Computed values

crystal & symmetry & system & method & result \\
\hline
ordered InSe$_{0.5}$S$_{0.5}$ & P6$_{3}$mc & freestanding sheet, 3 layers & HSE06@PBE & computed direct band gap 1.594 eV \\
titanium disulphide & P$\bar{3}$m1 & neutral interstitial O atom ($\mathrm{O_{i}}$), 27-atom cell & LDA & average DOS within approximately ±0.4 eV of the Fermi level 0.196 states/eV per atom \\